DFT results

CsRbH2Br3Cl (C2) by SCAN+rVV10 -> volume per atom 30.7 Å³ per atom
As1 Mn1 S4, Si substitutional on As in a sheet, site fraction 1/6 by r²SCAN -> work function Φ 5.77 eV
trigonal Hf2 Pt1 S6 (P-3m1), I substitutional on S (site 3 of 3), site fraction 1/24 by rVV10 (remark: doubtful) -> M<sub>tot</sub> per cell 0.167 μ_B, maximum local spin moment 0.023 μ_B
orthorhombic Nb3 Ta1 W4 (Pmmm), Mo substitutional on W (next to 8 Nb), 25% Mo-doped by HISS -> average DOS within approximately ±0.4 eV of the Fermi level 0.626 states/eV per atom
monoclinic Ag1 C1 N1 O1 (P2<sub>1</sub>/m), Pb substitutional on Ag, site fraction 1/8 by r2SCAN+rVV10 -> substitution energy E<sub>sub</sub> 0.35 eV
Mg2ScPd2 (P-3m1), Cu substituting for Mg, 1 in 12 by TM -> average DOS within approximately ±0.4 eV of the Fermi level 0.541 states/eV per atom
triclinic Cd5 S1 Se1 Te3 (P1), Ga substitutional on Cd (next to 1 S, 2 Se and 1 Te), site fraction 1/15 by r2SCAN+SOC (remark: doubtful: it includes the strain energy of another functional's geometry) -> substitution energy E<sub>sub</sub> 1.20 eV
hexagonal Bi1 In1 (P-6m2) by LDA -> average DOS within approximately ±0.2 eV of the Fermi level 0.528 states/eV per atom, mean carrier speed at the Fermi energy 10.36 10⁵ m/s